| Crystal | Symmetry | Case | Theory | Average volume per atom [Å^3/atom] |
|---|---|---|---|---|
| Be5Te3Se2 | C2 | - | r²SCAN+rVV10 | 20.2 |
| Be7Cd16PbO24 | No. 1 | spin-paired calculation | r²SCANh | 12.6 |
| TaGa2 | P63/mmc | - | r2SCAN meta-GGA | 15.3 |
| IrPtCa2O6 | No. 12 | - | r2SCAN meta-GGA | 11.4 |